First-principles data

Q: What does r2SCAN+D3(BJ)-ATM+SOC give for beta-AuSe (C2/m) (+1.5% uniaxial strain along [001]) (remark: doubtful: the gap is so narrow that the bands may be crossed or inverted)?
A: The calculated smallest direct gap is 1.051 eV.

Q: What does optPBE-vdW give for rock-salt tin selenide (-4.5% [111] uniaxial strain) (remark: without LO-TO splitting)?
A: The highest zone-center phonon is 44 cm⁻¹.